[ωB97X-D3(BJ)] product complex of the gas-phase protolysis Ru(acac)2(CO)2 + HCl → Ru(acac)Cl(CO)2 + Hacac, singlet; Hacac: acetylacetone (enol), acac: acetylacetonate: r_Ru–O (bond cleaved in the reaction) = 2.16 Å, MBO(Ru–O) for the bond broken during the reaction = 0.19, r_H–Cl (bond cleaved in the reaction) = 4.32 Å, MBO(H–Cl) for the bond broken during the reaction = 0.00, d(Ru–Cl) for the bond formed by the reaction = 2.36 Å, Mayer bond order of the Ru–Cl bond formed in the reaction = 0.94